Calculated properties

[r2SCAN+U] NiCuTeO6 in P42nm: ab-plane effective electron mass = 0.95 m0, effective mass of electrons along the crystallographic c axis = 3.0 m0
[r²SCAN] BaAu3Ga2 in Cmcm: magnitude of the Ga quadrupole coupling constant = 20.1 MHz, Ga NQR frequency ν_NQR (highest line) = 10.1 MHz
[r²SCAN] W2Hf2C3 in C2/m: volume per atom = 12.8 Å^3/atom
[r²SCAN] Zn3AuMg4 in R-3m: nearest-neighbour Mg–Au distance = 2.79 Å, nearest-neighbour Mg–Zn distance = 2.79 Å